r²SCAN+rVV10 run on bare Cu(111), reaction HfCp(NMe2)3 → C11H22HfN3* + H* (by C-H scission; HfCp(NMe2)3 = (cyclopentadienyl)tris(dimethylamido)hafnium) at a full inhibitor layer of pyrrole (bound by pyrrole → C4H4N* + ½ H2; 4.0 per nm²), less one molecule per cell,, 1.48 nm² cell finished: QTAIM charge of the reacting Cu atom at the transition state = 0.06 e, QTAIM charge of the reacting C atom at the transition state = 0.55 e, QTAIM charge of the reacting H atom at the transition state = -0.22 e